[transition-state theory on r2SCAN+rVV10] bare TaN(100) (cubic, distorted), reaction MoCl5 → MoCl4* + Cl*, 1.54 nm² cell, gas at 10 Pa (remark: this method missed its lab check on sticking probabilities; from a constrained structure, not a true saddle; includes a rearrangement of the surface; the ideal slab's distortion is peculiar to this cell; with estimated vibrations): Arrhenius activation energy at 250 °C, relative to the adsorbed state = 0.91 eV, log10 A (s⁻¹), reaction from the adsorbed state, 250 °C = 12.6, lg(k/s⁻¹) for the reaction starting from the adsorbed state, 250 °C = 3.8
[transition-state theory on optB88-vdW//r2SCAN+rVV10] Ir(111) (clean surface), reaction RuCp2 → C10H9Ru* + H* (by C-H scission; RuCp2 = bis(cyclopentadienyl)ruthenium), 1.02 nm² cell, gas at 10 Pa (remark: r2SCAN+rVV10 missed its lab check on sticking probabilities; a higher saddle may lie on the way; crowded by its periodic images; the adsorbed molecule has a nearly broken bond): Arrhenius activation energy at 250 °C, relative to the adsorbed state = 1.32 eV, lg(k/s⁻¹) for the reaction starting from the adsorbed state, 250 °C = 0.5
[transition-state theory on optB88-vdW//r2SCAN+rVV10] W(110) (clean surface), reaction Hf(NMe2)4 → C8H23HfN4* + H* (by C-H scission; Hf(NMe2)4 = tetrakis(dimethylamido)hafnium) at a full inhibitor layer of acetone (bound by acetone → C3H5O* + ½ H2; 4.7 per nm²), less one molecule per cell,, 1.48 nm² cell, gas at 10 Pa (remark: not checked against measurements; with estimated vibrations): Arrhenius activation energy at 250 °C, relative to the adsorbed state = 0.67 eV, lg(k/s⁻¹) for the reaction starting from the adsorbed state, 250 °C = 2.1, decadic logarithm of the reverse reaction rate constant, k in s⁻¹, at 250 °C = 7.3, log10 of the probability of reaction per gas-surface collision at 250 °C = -7.5
[transition-state theory on HSE06-D3(BJ)//r2SCAN+rVV10] clean amorphous Al2O3, reaction Ru(dmbd)(CO)3 → Ru(dmbd)(CO)2* + CO (Ru(dmbd)(CO)3 = tricarbonyl(2,3-dimethylbutadiene)ruthenium), 1.11 nm² cell, gas at 10 Pa (remark: r2SCAN+rVV10 missed its lab check on sticking probabilities; one patch of a glass that a learned potential made): Arrhenius activation energy at 250 °C, relative to the adsorbed state = 1.28 eV, lg(k/s⁻¹) for the reaction starting from the adsorbed state, 250 °C = 1.2, decadic logarithm of the reverse reaction rate constant, k in s⁻¹, at 250 °C = 9.3, log10 of the probability of reaction per gas-surface collision at 250 °C = -7.2
[transition-state theory on ωB97M-V//r2SCAN+rVV10] OH-covered m-HfO2(-111) (terminal hydroxyls: 2.3 nm⁻², bridging hydroxyls: 2.3 nm⁻²), reaction O-H* + Hf(NMe2)4 → O-Hf(NMe2)3* + HNMe2 (Hf(NMe2)4 = tetrakis(dimethylamido)hafnium) at a full inhibitor layer of aniline (bound by aniline + OH* → C6H6N* + H2O; 4.6 per nm²), less one molecule per cell,, 1.31 nm² cell, gas at 10 Pa (remark: not checked against measurements; a higher saddle may lie on the way; from a constrained structure, not a true saddle; with estimated vibrations): Arrhenius activation energy at 250 °C, relative to the adsorbed state = 3.55 eV, lg(k/s⁻¹) for the reaction starting from the adsorbed state, 250 °C = -27.6, log10 of the probability of reaction per gas-surface collision at 250 °C = -39.4
[transition-state theory on rev-vdW-DF2//r2SCAN+rVV10] H–Si(110) (every top-layer Si singly H-terminated), reaction Si-H* + Ge2H6 → Si-GeH3* + GeH4, 1.25 nm² cell, gas at 10 Pa (remark: this method missed its lab check on sticking probabilities; a lower path may exist; with estimated vibrations): Arrhenius activation energy at 250 °C, relative to the adsorbed state = 2.20 eV, lg(k/s⁻¹) for the reaction starting from the adsorbed state, 250 °C = -9.1, log10 of the probability of reaction per gas-surface collision at 250 °C = -23.0
[transition-state theory on r2SCAN+rVV10] Cu2O(100), 5.6 bridging OH per nm², as native-oxide model for Cu, with O-MoF5* from MoF6 + O-H* → O-MoF5* + HF, reaction MoF5* + H2 → MoHF4* + HF, 1.43 nm² cell, gas at 10 Pa (remark: not checked against measurements; a lower path may exist; a spin crossing wasn't calculated; the precursor's own reaction is doubtful; the saddle covers only part of the step): Arrhenius activation energy at 250 °C, relative to the adsorbed state = 1.14 eV, log10 A (s⁻¹), reaction from the adsorbed state, 250 °C = 10.8, lg(k/s⁻¹) for the reaction starting from the adsorbed state, 250 °C = -0.2, decadic logarithm of the reverse reaction rate constant, k in s⁻¹, at 250 °C = 11.1, log10 of the probability of reaction per gas-surface collision at 250 °C = -15.2
[transition-state theory on ωB97M-V//r2SCAN+rVV10] methylated a-SiO2 slab modeling SiOCH, bearing 2.8 Si-CH3 groups and 1.4 OH groups per nm², reaction O-H* + Ru(tmm)(CO)3 → O-Ru(CO)3(tmm·H)* (Ru(tmm)(CO)3 = tricarbonyl(trimethylenemethane)ruthenium) at a full inhibitor layer of (tert-butyl)(dimethylamino)dimethylsilane (bound by SiMe2(tBu)(NMe2) + H* → SiC6H15* + C2H7N; 0.7 per nm²), 1.45 nm² cell, gas at 10 Pa (remark: not checked against measurements; one patch of a glass that a learned potential made; the slab may have a lower form; with estimated vibrations): Arrhenius activation energy at 250 °C, relative to the adsorbed state = 1.93 eV, lg(k/s⁻¹) for the reaction starting from the adsorbed state, 250 °C = -5.5, decadic logarithm of the reverse reaction rate constant, k in s⁻¹, at 250 °C = 2.1, log10 of the one-way (forward) rate per site in s⁻¹ at 250 °C, with no reverse reaction = -14.0
[transition-state theory on optB88-vdW//r2SCAN+rVV10] bare Cu(111), reaction CCTBA → Co2(CO)5(C6H10)* + CO* (CCTBA = dicobalt hexacarbonyl tert-butylacetylene) at a full inhibitor layer of aniline (bound by aniline → C6H6N* + ½ H2; 5.4 per nm²), less one molecule per cell,, 1.48 nm² cell, gas at 10 Pa (remark: not checked against measurements; a higher saddle may lie on the way; a surface atom is drawn up, over an unknown barrier; an unconfirmed saddle; with estimated vibrations): Arrhenius activation energy at 250 °C, relative to the adsorbed state = 2.91 eV, lg(k/s⁻¹) for the reaction starting from the adsorbed state, 250 °C = -13.4, log10 of the one-way (forward) rate per site in s⁻¹ at 250 °C, with no reverse reaction = -19.1
[transition-state theory on r2SCAN+rVV10] bare TiN(100), reaction [CH3O3S]* + Ru(tmm)(CO)3 → [CH3O3S]Ru(tmm)(CO)2* + CO (Ru(tmm)(CO)3 = tricarbonyl(trimethylenemethane)ruthenium) at a full inhibitor layer of methanesulfonic acid (bound by MeSO3H → CH3SO3* + ½ H2; 5.6 per nm²), 1.78 nm² cell, gas at 10 Pa (remark: not checked against measurements; its electronic state is in doubt; with estimated vibrations): Arrhenius activation energy at 250 °C, relative to the adsorbed state = 1.80 eV, log10 A (s⁻¹), reaction from the adsorbed state, 250 °C = 11.3, lg(k/s⁻¹) for the reaction starting from the adsorbed state, 250 °C = -6.1
[transition-state theory on rev-vdW-DF2//r2SCAN+rVV10] amorphous RuO2 film on Ru(0001) bearing 3.8 OH/nm² (model of the native oxide on Ru), reaction O-H* + Ru(EtCp)2 → O-Ru(EtCp)* + EtCpH (Ru(EtCp)2 = bis(ethylcyclopentadienyl)ruthenium) at a full inhibitor layer of acetic acid (bound by AcOH + OH* → C2H3O2* + H2O; 3.8 per nm²), less one molecule per cell,, 1.57 nm² cell, gas at 10 Pa (remark: not checked against measurements; its electronic state is in doubt; one patch of a glass that a learned potential made; the reference layer relaxed to a lower form; with estimated vibrations): Arrhenius activation energy at 250 °C, relative to the adsorbed state = 2.02 eV, lg(k/s⁻¹) for the reaction starting from the adsorbed state, 250 °C = -6.8, decadic logarithm of the reverse reaction rate constant, k in s⁻¹, at 250 °C = 4.3, Arrhenius activation energy for desorption of the gaseous product at 250 °C = 0.91 eV, log10(k_des/s⁻¹) of the gaseous product at 250 °C = 10.2, log10 of the probability of reaction per gas-surface collision at 250 °C = -18.7
[transition-state theory on r2SCAN+rVV10] Pt(111) (clean surface), reaction MoO2(acac)2 → C10H13MoO6* + H* (by C-H scission; MoO2(acac)2 = bis(acetylacetonato)dioxomolybdenum), 1.67 nm² cell, gas at 10 Pa (remark: this method missed its lab check on sticking probabilities; its electronic state is in doubt): Arrhenius activation energy at 250 °C, relative to the adsorbed state = 0.85 eV, log10 A (s⁻¹), reaction from the adsorbed state, 250 °C = 15.4, lg(k/s⁻¹) for the reaction starting from the adsorbed state, 250 °C = 7.2, decadic logarithm of the reverse reaction rate constant, k in s⁻¹, at 250 °C = 2.5, log10 of the probability of reaction per gas-surface collision at 250 °C = 0.0
[transition-state theory on rev-vdW-DF2//r2SCAN+rVV10] wurtzite-type CoO(0001) surface with a bridging OH coverage of 5.7 nm⁻² (model of the native oxide of Co), reaction O-H* + MoO2Cl2 → O-MoO2Cl* + HCl at a full inhibitor layer of butylphosphonic acid (bound by BuPO3H2 → PC4H10O3* + H*; 2.8 per nm²), less one molecule per cell,, 1.40 nm² cell, gas at 10 Pa (remark: not checked against measurements; this method nearly closes the oxide's gap; with estimated vibrations): Arrhenius activation energy at 400 °C, relative to the adsorbed state = 0.68 eV, lg(k/s⁻¹) for the reaction starting from the adsorbed state, 400 °C = 7.3, decadic logarithm of the reverse reaction rate constant, k in s⁻¹, at 400 °C = 11.5, log10 of the probability of reaction per gas-surface collision at 400 °C = 0.0
[transition-state theory on r2SCAN+rVV10] Cl- and NH-capped β-Si3N4(0001) (6.0 and 6.0 sites/nm², respectively), reaction HfCl4 → HfCl4 (which only trades Cl with the surface, and is left with no bond to it), 1.50 nm² cell, gas at 10 Pa (remark: this method missed its lab check on sticking probabilities): Arrhenius activation energy at 250 °C, relative to the adsorbed state = 1.65 eV, log10 A (s⁻¹), reaction from the adsorbed state, 250 °C = 11.8, lg(k/s⁻¹) for the reaction starting from the adsorbed state, 250 °C = -4.1, log10 of the one-way (forward) rate per site in s⁻¹ at 250 °C, with no reverse reaction = -14.0
[transition-state theory on optB88-vdW//r2SCAN+rVV10] Ru(0001) (clean surface), reaction CoCp2 → C10H9Co* + H* (by C-H scission; CoCp2 = bis(cyclopentadienyl)cobalt) at a full inhibitor layer of acetylacetone (enol) (bound by Hacac → C5H7O2* + ½ H2; 2.5 per nm²), 1.57 nm² cell, gas at 10 Pa (remark: not checked against measurements; an unconfirmed saddle; the inhibitors move aside, over an unknown barrier; with estimated vibrations): Arrhenius activation energy at 250 °C, relative to the adsorbed state = 0.90 eV, lg(k/s⁻¹) for the reaction starting from the adsorbed state, 250 °C = 3.1, decadic logarithm of the reverse reaction rate constant, k in s⁻¹, at 250 °C = 9.3, log10 of the probability of reaction per gas-surface collision at 250 °C = -3.8
[transition-state theory on r2SCAN+rVV10] clean NiSi(010) (Pnma setting, b the shortest axis), reaction [C4H9S]* + MoCl5 → Cl* + [C4H9S]MoCl4 at a full inhibitor layer of butanethiol (bound by BuSH → C4H9S* + H*; 4.4 per nm²), 1.13 nm² cell, gas at 10 Pa (remark: not checked against measurements; each molecule is taken to wait as the bound ion; from a constrained structure, not a true saddle; the adsorbed precursor is ionized, so this holds only at about one per cell; the products lie above the transition state; the slab has a lower form; with estimated vibrations): Arrhenius activation energy at 400 °C, relative to the adsorbed state = 1.32 eV, log10 A (s⁻¹), reaction from the adsorbed state, 400 °C = 12.5, lg(k/s⁻¹) for the reaction starting from the adsorbed state, 400 °C = 2.6
[transition-state theory on r2SCAN+rVV10] bare Mo(110), reaction MoO2Cl2 → MoO2Cl2* (between the inhibitors) at a full inhibitor layer of hexanethiol (bound by HexSH → C6H13S* + ½ H2; 5.9 per nm²), 1.54 nm² cell, gas at 10 Pa (remark: not checked against measurements; from a constrained structure, not a true saddle; the inhibitors move aside, over an unknown barrier; the top may be a constrained point on the way into the layer; with estimated vibrations): Arrhenius activation energy at 400 °C, relative to the adsorbed state = 1.88 eV, log10 A (s⁻¹), reaction from the adsorbed state, 400 °C = 12.2, lg(k/s⁻¹) for the reaction starting from the adsorbed state, 400 °C = -1.9, log10 of the probability of reaction per gas-surface collision at 400 °C = -14.3